DFT results

- LaAuIn4 (Cmcm): DFT-r2SCAN width of the photon-energy range with indefinite permittivity 0.00 eV, C* 1, lightness index L* 83, CIELAB a* 1, b* color value (+ yellow, − blue) 0.0, minimum plasma energy over polarizations 3.80 eV
- Hg3ZnAu8O16 (P-4m2): r²SCAN+rVV10 with the gap of HSE06, with independent particles film extinction coefficient at 633 nm 0.00, real part of the film's complex refractive index at 633 nm 2.51
- Ag$_3$Au$_3$In (017) surface (Imm2): DFT-r2SCAN specific surface energy 0.80 J/m²
- Cu$_6$Sn$_4$Si$_6$P$_{12}$S (211) surface (I$\bar{4}$3m): DFT-r2SCAN (remark: may be polar) specific surface energy 0.87 J/m²